Formula  Case  Method  Remark  E_surf [J m⁻²]
(101̄0)-oriented wurtzite magnesium telluride surface  16.0 Å thick film  DFT-LDA  doubtful: it includes the strain energy of another functional's geometry  0.4